r2SCAN run on MgIn2(BO3)2 (P-1, triclinic) finished: unsigned quadrupole coupling constant (QCC) of In = 410 MHz, highest NQR transition frequency for In = 66.6 MHz, electric field gradient Vzz at B = 2.65 ×10²¹ V/m², η of the EFG at B = 0.30, unsigned quadrupole coupling constant (QCC) of B = 2.60 MHz, highest NQR transition frequency for B = 1.32 MHz
r2SCAN run on Hf4AgIn (Cmmm, orthorhombic) finished: elastic tensor component C11 = 133 GPa, elastic tensor component C12 = 95.1 GPa, elastic tensor component C13 = 89.1 GPa, elastic tensor component C22 = 121 GPa, elastic tensor component C23 = 95.1 GPa, elastic tensor component C33 = 132 GPa